Simulation summary

Calculations on an N atom (in C4H12NSi; bonded to H, C and Si; accepting an H bond from O, donating an H bond to O) of the adsorbed product of the step O-H* + SiH2(NHtBu)2 → O-SiH2(NHtBu)* + tBuNH2 on SiO2(101) (α-cristobalite, single SiOH: 4.9 nm⁻²) (surface coverage 0.61 nm⁻²) with r2SCAN ΔSCF on r2SCAN+rVV10 geometries (remark: not checked against measurements; the product may have lower forms) yield a core-level N 1s binding-energy shift (relative to N bonded to H, C and Si in gaseous SiH2(NHtBu)2) of 0.50 eV, an initial-state part of the N 1s shift (relative to N bonded to H, C and Si in gaseous SiH2(NHtBu)2) of 1.16 eV and a final-state (screening) part of the N 1s shift (relative to N bonded to H, C and Si in gaseous SiH2(NHtBu)2) of -0.66 eV.

With PBEsol ΔSCF on r2SCAN+rVV10 geometries, we obtain for an N atom (bonded to H and 2 C, and to Ti of the surface) of intact adsorbed pyrrole on bare C54-TiSi2(001) (coverage 0.64 per nm²) (remark: not checked against measurements; the thin slab distorts; the surface is metastable, as it has a lower form) a core-level N 1s binding-energy shift (relative to N bonded to H and 2 C in gaseous pyrrole, after adding the adsorbate-free surface's work function) of -2.16 eV.

With r2SCAN ΔSCF, we obtain for P on N's site next to interstitial Ga in wurtzite GaN (P63mc) (charge +3, atom: N with 5 Ga at 1.98 to 2.11 Å, 2.0 Å from the defect) (remark: such values missed their lab check) a N 1s core-electron binding energy shift (ΔCEBE) relative to the pristine lattice of 1.74 eV, a N 1s BE shift due to initial-state effects, relative to the perfect lattice of 1.98 eV and a screening contribution to the N 1s binding-energy shift with respect to the pristine crystal of -0.24 eV.

Calculations on an N atom (bonded to 2 C and Hf; one of 2 alike) of intact adsorbed Hf(NEtMe)4 on bare monoclinic HfO2(-111) (coverage 0.76 per nm²) with HSE06 ΔSCF on r2SCAN+rVV10 geometries (remark: not checked against measurements) yield a N 1s core-level shift relative to N bonded to 2 C and one Hf in gas-phase Hf(NEtMe)4 of -0.58 eV.